DFT results

ZnSiAsP (I2$_{1}$2$_{1}$2$_{1}$) / DFT (r2SCAN) / Si–P nearest-neighbor distance: 2.27 Å / Si–As nearest-neighbor distance: 2.35 Å / Zn–P nearest-neighbor distance: 2.38 Å